Computed values

NbMo3S3Se5 in Cm, neutral Va_Se center (site 5 of 5), 24-site supercell by r2SCAN → near-Fermi-level density of states (DOS, window half-width ≈ 0.4 eV) 0.385 states/eV per atom
Nb5AlSn2 in C2/c, Zr substituting for Nb (15-fold site), 1 in 20 by v2-sregTM (remark: doubtful: the cells may differ in a second way, such as a distortion that only some of them made, so their differences needn't come from the stated change) → near-Fermi-level density of states (DOS, window half-width ≈ 0.4 eV) 0.630 states/eV per atom
Ta2PdSe6 in C2/m by HSE06+D3(BJ) → near-Fermi-level density of states (DOS, window half-width ≈ 0.4 eV) 0.112 states/eV per atom
YTeO in Cmce by SCAN+rVV10 → near-Fermi-level density of states (DOS, window half-width ≈ 0.4 eV) 0.193 states/eV per atom
ScPd5As in P4/mmm, Ga substituting for As, 1 in 4 by r²SCAN-L → near-Fermi-level density of states (DOS, window half-width ≈ 0.4 eV) 0.212 states/eV per atom
Ti2TaGe6 in C222, Si substituting for Ge (next to 5 Ge, 1 Ta and 4 Ti), 1 in 24 by optB88-vdW → near-Fermi-level density of states (DOS, window half-width ≈ 0.4 eV) 0.359 states/eV per atom
Ni3AuSn2Sb in P1 by PBEsol → near-Fermi-level density of states (DOS, window half-width ≈ 0.4 eV) 0.491 states/eV per atom
ZrRhAs in P31m by TM (remark: doubtful: the average over energy may be far from the value at the Fermi level itself, and can even change the other way) → near-Fermi-level density of states (DOS, window half-width ≈ 0.4 eV) 0.549 states/eV per atom
Mn7FeAl8 in Cmmm, dopant pair: middle by HSE06 → near-Fermi-level density of states (DOS, window half-width ≈ 0.4 eV) 0.293 states/eV per atom, spin polarization near the Fermi level -28.14 %, total magnetization of the cell 50.33 Bohr magnetons, max. atomic spin moment ms 3.504 Bohr magnetons
NiF5 in C2/c by r²SCAN+D3(BJ) → near-Fermi-level density of states (DOS, window half-width ≈ 0.4 eV) 0.693 states/eV per atom, spin polarization near the Fermi level -73.31 %, max. atomic spin moment ms 0.219 Bohr magnetons
Sc3Ir2Sn in P4/mmm, neutral O interstitial, 24-atom cell by r2SCAN → near-Fermi-level density of states (DOS, window half-width ≈ 0.4 eV) 0.372 states/eV per atom
La2AsSe in Pmmn, Ge_As center, 1 out of 8 by PBEsol → near-Fermi-level density of states (DOS, window half-width ≈ 0.4 eV) 0.376 states/eV per atom